Simulation summary

orthorhombic S3Sr (Aea2) by an optimally tuned hybrid with spin-orbit coupling -> theoretical energy band gap 3.0 eV